DFT results

## NaHSe (space group R3m)
HSE06 results
V/N: 20 Å3/atom

## Ta3MoSi2 (space group No. 65)
HSE06 results
calculated energy gap: 0.0 eV

## Ag3Au2Sn (space group No. 5)
MACE-MPA-0 (machine-learned potential) results
shear modulus (VRH average): 18.09 GPa
Young's modulus E in the Hill approximation: 50.47 GPa
maximum zone-centre vibrational frequency of the computational cell: 132.1 cm-1
enthalpy of mixing ΔH_mix from the R32 end members Au5Sn and Ag5Sn: -33.51 meV atom⁻¹
Poisson's ratio (Voigt–Reuss–Hill average): 0.395
isotropic aggregate VP: 2.920 km/s

## Zn4SSe2Te (space group No. 156)
r2SCAN results
ρ_calc: 5.150 g cm⁻³
mean nearest-neighbor separation: 2.436 Å
length of lattice vector a: 4.034 Å
unit cell dimension c: 13.25 Å
average distance from the Zn site to its 4 nearest neighbors: 2.478 Å

## MgAu3 (space group No. 139)
HISS results
calculated energy gap: 0.0 eV

## Cd2Si2PSbAs2 (space group No. 5), +1% uniaxial strain along [010]
LDA results
V/N: 24 Å3/atom

## C16 Zr2Ni (space group No. 140)
r2SCAN results
remark: without LO-TO splitting
highest Γ-point phonon frequency: 208 cm-1

## PtO2 (space group P63mc), -1% biaxial strain in the (0001) plane
evGW@r2SCAN results
calculated minimum direct band gap: 3.797 eV

## Y2HfTi3Ir4 (space group No. 21)
r2SCAN results
E_form: -0.9 eV atom⁻¹

## Cd3GeN (space group No. 221), on the lattice of Mg3GeN
LDA results
density of electronic states g(E) within roughly 0.2 eV on either side of the Fermi level: 0.379 states/eV per atom

## Ti4NiAu (space group P4/mmm)
PET-OMat-S (machine-learned potential) results
remark: without LO-TO splitting
highest Γ-point phonon frequency: 308 cm-1

## Al6TeSe5 (space group No. 12)
r2SCAN results
V/N: 21 Å3/atom

## K2RbOBr (space group No. 123)
MACE-MPA-0 (machine-learned potential) results
lowest optical-branch frequency at the BZ center (negative for an imaginary mode): 45.76 cm-1

## MgZnCd2Te4 (space group No. 8)
PBEsol+D3(BJ) results
remark: doubtful: it includes the strain energy of another functional's geometry
E_form: -0.4 eV atom⁻¹

## IrCoAl2 (space group No. 225), on the lattice of IrRhAl2
MS1 results
density of electronic states g(E) within roughly 0.2 eV on either side of the Fermi level: 0.350 states/eV per atom
average band velocity magnitude at EF: 6.276 10⁵ m/s
spin polarisation in the vicinity of the Fermi level: 26.78 %
largest single-site spin moment (m_max): 1.036 μB

## Zr2PtSi2 (space group No. 71)
HSE12 results
density of electronic states g(E) within roughly 0.4 eV on either side of the Fermi level: 0.380 states/eV per atom

## In3GaSe2S2 (space group No. 160), +1.5% uniaxial strain along [11-20]
r2SCAN+D3(BJ) results
lowest optical-branch frequency at the BZ center (negative for an imaginary mode): 18.62 cm-1

## Hg2Ge2P3Bi (space group No. 5)
PET-MAD-S 1.6 (machine-learned potential) results
shear modulus (VRH average): 27.08 GPa
Young's modulus E in the Hill approximation: 70.71 GPa
Poisson's ratio (Voigt–Reuss–Hill average): 0.305
isotropic aggregate VP: 3.712 km/s
transverse elastic wave velocity in the polycrystal: 1.965 km/s
Debye characteristic temperature from elastic data: 223.3 K

## Li2BaCaSb2 (space group No. 164)
HSE06 results
ρ_calc: 4.320 g cm⁻³
mean nearest-neighbor separation: 3.004 Å
length of lattice vector a: 4.831 Å
unit cell dimension c: 8.269 Å
average distance from the Sb site to its 3 nearest neighbors: 2.820 Å

## SrPt2GaAl (space group No. 119)
MACE-MPA-0 (machine-learned potential) results
remark: without LO-TO splitting
highest Γ-point phonon frequency: 241 cm-1

## SrO2 (space group No. 33)
r2SCAN results
average lattice thermal conductivity at 300 K: 3.639 W/mK
average κL at 300 K (isotopically pure): 3.643 W/mK

## Fr4AgBr3 (space group No. 65)
PBEsol results
hole effective mass mh* harmonically averaged over directions: 1.292 mₑ
shear modulus (VRH average): 4.73 GPa
Young's modulus E in the Hill approximation: 12.36 GPa
Poisson's ratio (Voigt–Reuss–Hill average): 0.306
isotropic aggregate VP: 1.815 km/s

## AgCuIn2Se2S2 (space group P1)
PBEsol results
V/N: 24 Å3/atom

## Hf2HgI2Br2 (space group No. 12), on the lattice of Ti2HgI2Br2
PBEsol results
lowest optical-branch frequency at the BZ center (negative for an imaginary mode): 16.80 cm-1